Calculated properties

Calculations on La₃Ga₃Sb₂O₁₂ in Ia-3d, cubic with DFT-r2SCAN yield a net magnetic moment μ of 0.00 Bohr magnetons per atom. With r2SCAN+rVV10, we obtain for Y₂NiSb₂ in I-42d, tetragonal an E_form of -1.14 eV atom⁻¹. Calculations on a (0 1 0)-oriented RbCuHfS₃ surface in Cmcm, orthorhombic with DFT-r2SCAN yield an ionization energy of 1.66 eV. With DFT-r2SCAN, we obtain for a (2 2 1)-oriented Ta₅PtZn₂ surface in P-4m2, tetragonal a γ_surf of 2.35 J m-2. With DFT-r2SCAN, we obtain for Zr₅Ta₄C₅N₄ in P-3m1, trigonal (no spin) an average volume per atom of 11.8 Å³/atom. With DFT-r2SCAN, we obtain for BaIr₂GeSi in P4/nmm, tetragonal a net magnetic moment μ of 0.00 Bohr magnetons per atom. With r2SCANh, we obtain for a neutral O vacancy (VO) in CoAl₂O₄ spinel a vacancy-induced Δμ_tot of 0.00 Bohr magnetons. Calculations on Ca₅Cu₂Ga₂As₄S₂ in R3m, rhombohedral with r2SCAN+rVV10 yield an E_form of -1.29 eV atom⁻¹.